Computed values

An In atom (bonded to 4 O at 2.03 to 2.11 Å) in low-density amorphous InGaZnO4 (5.24 g/cm³) (defect-free quenched configuration #1) was studied in LAK on r2SCAN geometries (remark: such values missed their lab check, which had only other elements; a learned potential made the glass), where its quadrupole coupling C_Q of ¹¹⁵In equals 268 MHz. Within DFT-r2SCAN, an In atom (bonded to 5 O and 1 H; to 5 O without the defect; 2.31 Å from the defect) at an O vacancy holding one H (charge +1; as H on metal; the missing O was bonded to 3 In and 1 Zn; nearest metals Zn at 1.6 Å, In at 2.1 Å, In at 2.6 Å, Zn at 3.0 Å and In at 3.0 Å) in amorphous In-Ga-Zn-O (In:Ga:Zn = 5:1:3) (remark: such values missed their lab check, which had only other elements; a learned potential made the glass) is found to have a quadrupole coupling C_Q of ¹¹⁵In of 309 MHz and a field-gradient asymmetry η of 0.34.